With r²SCAN molecular dynamics, we obtain for the recoil ejection of SiF(OH) from the surface of α-quartz SiO2(0001) + 3.5 HF nm⁻² (added to the bare, siloxane-closed surface) (kick along the outward normal to the group SiF(OH) as a whole, which has 2 Si-O bonds to the surface and whose Si lies 2.08 Å below the highest atom, 1.44 nm² cell at 0 K, one trajectory after a recoil of 19.79 eV, the departing fragment being the kicked atoms with any ligands that hung on them, less any that have broken away) a magnetic moment within the departing fragment's atomic spheres (at 184.09 fs) of 0.00 μB.
With harmonic transition-state theory on r²SCAN+rVV10//rev-vdW-DF2, we obtain for the elementary step CHCHCHCC* + O* → CCHCHCC* + OH* on Ir(100) (remark: the same calculation in rev-vdW-DF2 missed its lab check on barriers; a lower minimum lies just before the saddle) a log10 of the forward rate constant in s⁻¹ (200 °C, per site at unit coverages) of 8.4, a log10 of the forward rate constant in s⁻¹ (300 °C, per site at unit coverages) of 9.2 and a log10 of the forward rate constant in s⁻¹ (400 °C, per site at unit coverages) of 9.7.
Calculations on a hydroxyl's O at interstitial H (charge +1) in amorphous Ga-Zn oxide (Ga:Zn = 1:5) with HSE06 ΔSCF on r²SCAN geometries (remark: a learned potential made the glass; some sites include a lasting rearrangement of the glass) yield a scatter (1σ) of the core-level O 1s binding-energy shift (over 28 sites) of 0.44 eV.
Calculations on a titanium–hydrogen defect pair (Ti_Al–H_i) in w-aluminum nitride (charge -1, spin 1/2, about Cs symmetry) with PBEsol on HSE06 geometries yield a net spin on all the Al atoms of 0.09 electrons, a net spin on all the H atoms of 0.05 electrons, a net spin on all the N atoms of 0.11 electrons and a net spin on all the Ti atoms of 0.75 electrons.
With HSE06 (partly with r²SCAN force constants) + T-matrix, we obtain for a scandium substitutional on silicon (ScSi) in β-silicon carbide (charge -1) (remark: not checked against measurements; the defect's scattering is probably a little low; a charged defect's resonance can depend on the cell's size; from a small supercell, whose images affect the defect strongly) a lowest resonant phonon-scattering frequency (sharp or broad, from the scattering phase shifts) of 6.3 THz.
With LDA on r²SCAN+rVV10 geometries, we obtain for the (21-30)-plane 180° domain wall of wz-CuBr (an IDB* with a kink every 2½ cells, whose step moves those kinks, at -3% biaxial strain across the polar axis) (remark: not checked against measurements; the cell's two walls may interact; the functionals may have ended in unlike forms of the wall; a lower form on the path isn't counted) a wall energy of -5.7 mJ/m².
With HSE06 ΔSCF on r²SCAN geometries, we obtain for a chlorine–vacancy defect pair (ClS–VS) in cubic zinc sulfide (charge +1, atom: Cl with 4 Zn at 2.50 to 2.85 Å, part of the defect) (remark: such values missed their lab check, which had only other elements) a core-level Cl 2p binding-energy shift (relative to Cl on S's site at charge +1) of -0.27 eV.
Calculations on a nitrogen–strontium defect pair (NO–SrZr) in monoclinic zirconia in P2_1/c (charge -1, on the O site with 3 Zr at 2.05 to 2.16 Å, atom: Zr with 6 O at 1.97 to 2.42 Å and 1 N at 2.13 Å, 2.1 Å from the defect) with r²SCAN ΔSCF (remark: such values missed their lab check, which had only other elements) yield a core-level Zr 3d binding-energy shift (relative to the perfect crystal) of -0.62 eV, an initial-state part of the Zr 3d shift (relative to the perfect crystal) of -0.58 eV and a final-state (screening) part of the Zr 3d shift (relative to the perfect crystal) of -0.04 eV.
Calculations on O bound to the Ta vacancy in tantalum diboride (TaB2) in P6/mmm (O next to 2 B) with r²SCAN+rVV10 on rescaled r²SCAN geometries (remark: not checked against measurements; the real crystal is probably full of vacancies, unlike this ideal one) yield a binding energy of interstitial O to the vacancy (positive if they attract, without zero-point energy) of 0.96 eV and a binding energy of interstitial O to the vacancy (positive if they attract, with zero-point energy from r2SCAN) of 0.98 eV.
Calculations on an Ni atom dissolved interstitially in amorphous Y2Si2O7 (charge +1, mean over cells) with DD-PBE0 on r²SCAN geometries (remark: not checked against measurements; a learned potential made the glass) yield a barrier to migrate 10 Å from its lowest site of 1.38 eV.
Calculations on a magnesium–vacancy defect pair (MgIn–VO) in bixbyite indium oxide (on the In site with 6 O neighbours at a mean 2.19 Å, net spin 1 μB at charge +2 and 0 μB at charge +1, in a metastable form at charge +1) with hybrid DFT (HSE06) (remark: from an extrapolated curve; such barriers missed their lab check, and real ones can be far lower) yield a Marcus capture barrier (electron capture at charge +2) of 0.39 eV.
With DFT (r2SCAN), we obtain for zirconium nitride (ZrN) in Fm-3m (in shear on (110) along [001], other stresses relaxed) (remark: past the first instability in r2SCAN) a strain normal to the plane (at 35% shear strain) of -1.5 %, a strain normal to the plane (at 38.5% shear strain) of -2.0 %, a strain normal to the plane (at 42% shear strain) of -2.7 % and a strain normal to the plane (at 43.8% shear strain) of -3.1 %.
With r²SCAN+rVV10, we obtain for 4-layer GaS with stacking sequence AbbA-BccB-CaaC-BccB (sites lettered from the bottom, anions in capitals) (remark: not checked against measurements) a valence band maximum relative to the vacuum above (at 0.07 of the way from Γ to K) of -5.963 eV, a share of the valence band maximum on layer 1 from the bottom of 13 %, a share of the valence band maximum on layer 2 from the bottom of 36 %, a share of the valence band maximum on layer 3 from the bottom of 37 %, a share of the valence band maximum on layer 4 from the bottom of 14 % and a conduction band minimum relative to the vacuum above (at M) of -3.879 eV.
With DFT (PBEsol), we obtain for the band of the W-F stretch of F bonded to W (one mode per cell) at the reacting site after the step O-WF5* + H2O → O-WF4(OH)* + HF (earlier: WF6 binds at O-H and loses F as HF) on amorphous InGaZnO4 surface with 6.9 OH groups per nm² (1.2 nm² cell) (remark: not checked against measurements; one small patch, and a learned potential made the glass; the product may have lower forms; rough, from few k-points) an infrared intensity (per cell, summed over both in-plane directions) of 300 km/mol.
With HISS, we obtain for Ba on Hf's site next to F on O's site in monoclinic HfO2 in P21/c (on the O site with 3 Hf neighbours at a mean 2.08 Å, net spin 1 μB at charge -2 and 0 μB at charge -3) (remark: it has rearranged away from the named sites; one charge is never the lowest (negative U); such values missed their lab check) a relaxation energy (charge -2, from the geometry of charge -3) of 0.95 eV, a Huang Rhys factor (charge -2, from the geometry of charge -3) of 26, an effective phonon energy (charge -2, along the -2/-3 configuration coordinate) of 30 meV, a relaxation energy (charge -3, from the geometry of charge -2) of 0.85 eV, a Huang Rhys factor (charge -3, from the geometry of charge -2) of 22 and an effective phonon energy (charge -3, along the -2/-3 configuration coordinate) of 30 meV.
Calculations on *CHC(O)CHC(O)O → *CC(O)CHC(O)O + *H over Rh(100) with harmonic transition-state theory on optB88-vdW//rev-vdW-DF2 (remark: the same calculation in rev-vdW-DF2 missed its lab check on barriers) yield a log10 of the forward rate constant in s⁻¹ (200 °C) of 6.7, a log10 of the forward rate constant in s⁻¹ (300 °C) of 7.9, a log10 of the forward rate constant in s⁻¹ (400 °C) of 8.7 and a log10 of the backward rate constant in s⁻¹ (300 °C, per site at unit coverages) of 6.1.